Computed values

Within LDA, Ti3In (I4/mmm, no. 139) ([001] axis strained by +2%, remaining dimensions unchanged) (remark: without LO-TO splitting) is found to have a top zone-centre optical mode of 265 cm⁻¹.
Within LDA, Au2SnGeAs2 (P1, no. 1) (remark: doubtful: it includes the strain energy of another functional's geometry) is found to have a ΔH_mix relative to AuSnAs (C2) and AuGeAs (C2) of 10.82 meV/atom.
AuSnSb (P3m1, no. 156) (3 GPa) was studied in PBEsol, where its V/N equals 23.4 Å³ per atom.
Within AM05, Sr3TiSn2O9 (P-3m1) is found to have a V/N of 12.9 Å³ per atom.
Within r2SCAN+SOC, Sr2Ca2Ru4SiGe3 (I4mm, no. 107) (+2.4% biaxial strain parallel to (001)) is found to have a near-Fermi-level density of states (DOS, window half-width ≈ 0.4 eV) of 0.363 states/eV per atom, a strain energy per atom of 13.26 meV/atom and a mean in-plane normal stress in the tension-positive convention of 3.956 GPa.
Within r2SCAN+D4, BaSrTe2O6 (R-3, no. 148) is found to have a total (electronic + ionic) dielectric constant of 10.3.
Ga3AlN2SbP (Cm, no. 8) was studied in revTPSS (remark: doubtful: it includes the strain energy of another functional's geometry), where its heat of formation equals -0.10 eV atom⁻¹.
Within MACE-MPA-0 (machine-learned potential), RhNi2Zn3 (P4/mmm, no. 123) is found to have an elastic stiffness c44 of 94.73 GPa and a VRH Poisson's ratio of 0.332.
K2CaCdSb2 (P-4m2, no. 115) (+2.4% [100] uniaxial strain) was studied in HSE06 (remark: without LO-TO splitting), where its top zone-centre optical mode equals 207 cm⁻¹.
Within DD-r2SCANH, BaTeF6 (Fm-3m, no. 225) is found to have a calculated band-gap energy of 8.34 eV.
Within PBEsol+SOC, Rb3ClBr2 (P-3m1, no. 164) is found to have an incompressibility of 15 GPa.
Within r2SCAN, Ca2InSbO6 (C2/m, no. 12) (+1.6% biaxial strain in (100), no Poisson relaxation) is found to have a total (electronic + ionic) dielectric constant of 38.6.